First-principles data

Within DFT-r2SCAN, In on Hf's site next to N on O's site in monoclinic HfO2 [P21/c] (in its lowest form at each charge) (remark: the supercell may bias an open shell's anisotropy; not checked against measurements) is found to have a minimum eigenvalue of the elastic dipole tensor P(q = +1), electron chemical potential at the VBM (positive for a defect that expands the host) of 3.1 eV, a middle of the three eigenvalues of the elastic dipole P, charge state q = +1, Fermi level pinned at the VBM, P > 0 for expansion of 7.1 eV and a largest eigenvalue of the defect force-dipole tensor at charge +1, with the Fermi level at the valence band edge (positive when the defect expands the lattice) of 12.6 eV.

Within DFT-PBEsol, the S–vacancy complex (S_O–V_O) in theta-alumina (in the lowest-energy configuration along its migration path) (remark: not checked against measurements) is found to have a lowest principal elastic dipole moment at charge 0 (positive sign: defect expands the lattice) of 5.6 eV, a middle principal value of the elastic dipole tensor P_ij at q = 0 (positive = expands the crystal) of 6.0 eV and a highest principal component of the elastic dipole tensor, P_max (charge state 0, positive for expansion of the host) of 18.4 eV.

Within DD-r²SCAN, Mg on In's site next to a vacancy of P in zinc-blende InP [F-43m] (in its lowest form at each charge) is found to have a lowest principal elastic dipole moment at charge 0 (positive sign: defect expands the lattice) of -10.1 eV, a middle principal value of the elastic dipole tensor P_ij at q = 0 (positive = expands the crystal) of -4.0 eV and a highest principal component of the elastic dipole tensor, P_max (charge state 0, positive for expansion of the host) of -2.7 eV.

Within DFT-r2SCAN, Ti on Al's site next to Zn on Al's site in wurtzite AlN [P63mc] (in its lowest form at each charge) (remark: not checked against measurements) is found to have a lowest principal elastic dipole moment at charge 0 (positive sign: defect expands the lattice) of 6.1 eV, a middle principal value of the elastic dipole tensor P_ij at q = 0 (positive = expands the crystal) of 9.3 eV and a highest principal component of the elastic dipole tensor, P_max (charge state 0, positive for expansion of the host) of 9.4 eV.

Within DFT-HSE06, the C–Sr complex (C_O–Sr_Hf) in ordered Hf0.5Zr0.5O2 [Pc] (ordered alloy, lowest-energy configuration for each charge state) (remark: not checked against measurements) is found to have a lowest principal elastic dipole moment at charge 0 (positive sign: defect expands the lattice) of 15.7 eV, a middle principal value of the elastic dipole tensor P_ij at q = 0 (positive = expands the crystal) of 23.8 eV and a highest principal component of the elastic dipole tensor, P_max (charge state 0, positive for expansion of the host) of 36.0 eV.

S on C's site next to Sc on Si's site in 4H-SiC [P63mc] (in its lowest form at each charge) was studied in DFT-HSE06 (remark: not checked against measurements), where its minimum eigenvalue of the elastic dipole tensor P(q = +1), electron chemical potential at the VBM (positive for a defect that expands the host) equals 10.4 eV, its middle of the three eigenvalues of the elastic dipole P, charge state q = +1, Fermi level pinned at the VBM, P > 0 for expansion equals 33.8 eV and its largest eigenvalue of the defect force-dipole tensor at charge +1, with the Fermi level at the valence band edge (positive when the defect expands the lattice) equals 33.8 eV.

Within DFT-HSE06, the Al–Cu complex (Al_Si–Cu_i) in alpha-quartz silica (lowest formation energy configuration for each q) (remark: the supercell may bias an open shell's anisotropy; not checked against measurements) is found to have a minimum eigenvalue of the elastic dipole tensor P(q = +1), electron chemical potential at the VBM (positive for a defect that expands the host) of -1.7 eV, a middle of the three eigenvalues of the elastic dipole P, charge state q = +1, Fermi level pinned at the VBM, P > 0 for expansion of 2.5 eV and a largest eigenvalue of the defect force-dipole tensor at charge +1, with the Fermi level at the valence band edge (positive when the defect expands the lattice) of 6.7 eV.

The Zn–Co complex (Zn_Si–Co_i) in silicon-I (lowest formation energy configuration for each q) was studied in DD-r²SCAN, where its minimum eigenvalue of the elastic dipole tensor P(q = -1), electron chemical potential at the VBM (positive for a defect that expands the host) equals 1.3 eV, its middle of the three eigenvalues of the elastic dipole P, charge state q = -1, Fermi level pinned at the VBM, P > 0 for expansion equals 1.3 eV and its largest eigenvalue of the defect force-dipole tensor at charge -1, with the Fermi level at the valence band edge (positive when the defect expands the lattice) equals 3.7 eV.

A Na-for-Ga substitution (Na_Ga) in zinc-blende gallium arsenide (lowest formation energy configuration for each q) was studied in DFT-r2SCAN (remark: the spin is unsure), where its lowest principal elastic dipole moment at charge 0 (positive sign: defect expands the lattice) equals 4.8 eV, its middle principal value of the elastic dipole tensor P_ij at q = 0 (positive = expands the crystal) equals 5.4 eV and its highest principal component of the elastic dipole tensor, P_max (charge state 0, positive for expansion of the host) equals 8.4 eV.

The N–Zn complex (N_O–Zn_Cu) in cuprite (cuprous oxide) (lowest formation energy configuration for each q) was studied in DD-r²SCAN (remark: not checked against measurements), where its lowest principal elastic dipole moment at charge 0 (positive sign: defect expands the lattice) equals 0.7 eV, its middle principal value of the elastic dipole tensor P_ij at q = 0 (positive = expands the crystal) equals 0.7 eV and its highest principal component of the elastic dipole tensor, P_max (charge state 0, positive for expansion of the host) equals 1.3 eV.

A Pt-vacancy complex (Pt_W–V_W) in bcc tungsten (in the lowest-energy configuration along its migration path) was studied in DFT-r2SCAN (remark: the same calculation in PBEsol missed its lab check), where its algebraically smallest eigenvalue of P_ij, the elastic dipole tensor (positive if the crystal expands) equals -15.6 eV, its second-largest principal component of the elastic dipole tensor (positive if the defect expands the lattice) equals -12.3 eV and its largest eigenvalue of the defect force-dipole tensor (positive when the defect expands the lattice) equals -12.3 eV.

Within DFT-r2SCAN, the Be–F complex (Be_Ga–F_i) in wurtzite gallium nitride (lowest formation energy configuration for each q) (remark: not checked against measurements) is found to have a minimum eigenvalue of the elastic dipole tensor P(q = -1), electron chemical potential at the VBM (positive for a defect that expands the host) of -2.6 eV, a middle of the three eigenvalues of the elastic dipole P, charge state q = -1, Fermi level pinned at the VBM, P > 0 for expansion of -0.8 eV and a largest eigenvalue of the defect force-dipole tensor at charge -1, with the Fermi level at the valence band edge (positive when the defect expands the lattice) of 19.1 eV.

The F–Ge complex (F_O–Ge_Zr) in baddeleyite (zirconia) (lowest formation energy configuration for each q) was studied in DD-r²SCAN (remark: not checked against measurements), where its minimum eigenvalue of the elastic dipole tensor P(q = +1), electron chemical potential at the VBM (positive for a defect that expands the host) equals -8.5 eV, its middle of the three eigenvalues of the elastic dipole P, charge state q = +1, Fermi level pinned at the VBM, P > 0 for expansion equals -6.8 eV and its largest eigenvalue of the defect force-dipole tensor at charge +1, with the Fermi level at the valence band edge (positive when the defect expands the lattice) equals 5.5 eV.

The B–Mg complex (B_Si–Mg_Si) in β-silicon nitride (lowest formation energy configuration for each q) was studied in DFT-r2SCAN (remark: the supercell may bias an open shell's anisotropy; not checked against measurements), where its lowest principal elastic dipole moment at charge 0 (positive sign: defect expands the lattice) equals -10.5 eV, its middle principal value of the elastic dipole tensor P_ij at q = 0 (positive = expands the crystal) equals 11.9 eV and its highest principal component of the elastic dipole tensor, P_max (charge state 0, positive for expansion of the host) equals 19.8 eV.

Within DFT-HSE06, As on C's site next to Be on C's site in C [Fd-3m] (in its lowest form at each charge) is found to have a minimum eigenvalue of the elastic dipole tensor P(q = +1), electron chemical potential at the VBM (positive for a defect that expands the host) of 5.7 eV, a middle of the three eigenvalues of the elastic dipole P, charge state q = +1, Fermi level pinned at the VBM, P > 0 for expansion of 44.4 eV and a largest eigenvalue of the defect force-dipole tensor at charge +1, with the Fermi level at the valence band edge (positive when the defect expands the lattice) of 44.4 eV.

The Mg–W complex (Mg_In–W_In) in bixbyite indium oxide (lowest formation energy configuration for each q) was studied in DD-r²SCAN (remark: not checked against measurements), where its minimum eigenvalue of the elastic dipole tensor P(q = +2), electron chemical potential at the VBM (positive for a defect that expands the host) equals -7.5 eV, its middle of the three eigenvalues of the elastic dipole P, charge state q = +2, Fermi level pinned at the VBM, P > 0 for expansion equals -6.9 eV and its largest eigenvalue of the defect force-dipole tensor at charge +2, with the Fermi level at the valence band edge (positive when the defect expands the lattice) equals -5.5 eV.

The Al–Mg complex (Al_Ga–Mg_Ga) in monoclinic gallium oxide (lowest formation energy configuration for each q) was studied in DD-r²SCAN (remark: the supercell may bias an open shell's anisotropy; not checked against measurements), where its minimum eigenvalue of the elastic dipole tensor P(q = +1), electron chemical potential at the VBM (positive for a defect that expands the host) equals 0.7 eV, its middle of the three eigenvalues of the elastic dipole P, charge state q = +1, Fermi level pinned at the VBM, P > 0 for expansion equals 2.8 eV and its largest eigenvalue of the defect force-dipole tensor at charge +1, with the Fermi level at the valence band edge (positive when the defect expands the lattice) equals 5.1 eV.

The B–vacancy complex (B_Si–V_O) in disilicon dinitride oxide [Cmc21] (lowest formation energy configuration for each q) was studied in DD-r²SCAN (remark: the supercell may bias an open shell's anisotropy; not checked against measurements), where its lowest principal elastic dipole moment at charge 0 (positive sign: defect expands the lattice) equals -6.8 eV, its middle principal value of the elastic dipole tensor P_ij at q = 0 (positive = expands the crystal) equals -4.0 eV and its highest principal component of the elastic dipole tensor, P_max (charge state 0, positive for expansion of the host) equals 0.4 eV.

A Re-vacancy complex (Re_Co–V_Co) in hcp cobalt (in the lowest-energy configuration along its migration path) was studied in DFT-PBEsol (remark: a rival form or path lies close; the same calculation in RPBE missed its lab check), where its algebraically smallest eigenvalue of P_ij, the elastic dipole tensor (positive if the crystal expands) equals -4.2 eV, its second-largest principal component of the elastic dipole tensor (positive if the defect expands the lattice) equals -2.5 eV and its largest eigenvalue of the defect force-dipole tensor (positive when the defect expands the lattice) equals -1.2 eV.

Hf on Sc's site next to a vacancy of Sc in cubic Sc2O3 [Ia-3] (in the lowest form on its migration path) was studied in DFT-PBEsol (remark: not checked against measurements), where its minimum eigenvalue of the elastic dipole tensor P(q = -2), electron chemical potential at the VBM (positive for a defect that expands the host) equals 6.2 eV, its middle of the three eigenvalues of the elastic dipole P, charge state q = -2, Fermi level pinned at the VBM, P > 0 for expansion equals 6.7 eV and its largest eigenvalue of the defect force-dipole tensor at charge -2, with the Fermi level at the valence band edge (positive when the defect expands the lattice) equals 13.9 eV.

Within DFT-r2SCAN, a vanadium-for-Hf substitution in hafnium silicate [I41/amd] (lowest formation energy configuration for each q) (remark: the supercell may bias an open shell's anisotropy; not checked against measurements) is found to have a minimum eigenvalue of the elastic dipole tensor P(q = -1), electron chemical potential at the VBM (positive for a defect that expands the host) of -5.8 eV, a middle of the three eigenvalues of the elastic dipole P, charge state q = -1, Fermi level pinned at the VBM, P > 0 for expansion of -3.3 eV and a largest eigenvalue of the defect force-dipole tensor at charge -1, with the Fermi level at the valence band edge (positive when the defect expands the lattice) of 1.6 eV.

The Ag–S complex (Ag_Zn–S_O) in wurtzite zinc oxide [P63mc] (lowest formation energy configuration for each q) was studied in DFT-HSE06 (remark: not checked against measurements), where its minimum eigenvalue of the elastic dipole tensor P(q = +3), electron chemical potential at the VBM (positive for a defect that expands the host) equals 21.2 eV, its middle of the three eigenvalues of the elastic dipole P, charge state q = +3, Fermi level pinned at the VBM, P > 0 for expansion equals 26.7 eV and its largest eigenvalue of the defect force-dipole tensor at charge +3, with the Fermi level at the valence band edge (positive when the defect expands the lattice) equals 32.5 eV.

Within DFT-r2SCAN, the Ge–O complex (Ge_Y–O_i) in cubic yttrium oxide (lowest formation energy configuration for each q) (remark: not checked against measurements) is found to have a minimum eigenvalue of the elastic dipole tensor P(q = +1), electron chemical potential at the VBM (positive for a defect that expands the host) of -7.5 eV, a middle of the three eigenvalues of the elastic dipole P, charge state q = +1, Fermi level pinned at the VBM, P > 0 for expansion of -6.5 eV and a largest eigenvalue of the defect force-dipole tensor at charge +1, with the Fermi level at the valence band edge (positive when the defect expands the lattice) of -0.9 eV.

Within DFT-HSE06, the Be–Be complex (Be_Al–Be_Al) in cubic aluminum arsenide (lowest formation energy configuration for each q) (remark: not checked against measurements) is found to have a lowest principal elastic dipole moment at charge 0 (positive sign: defect expands the lattice) of -14.0 eV, a middle principal value of the elastic dipole tensor P_ij at q = 0 (positive = expands the crystal) of -4.6 eV and a highest principal component of the elastic dipole tensor, P_max (charge state 0, positive for expansion of the host) of 0.1 eV.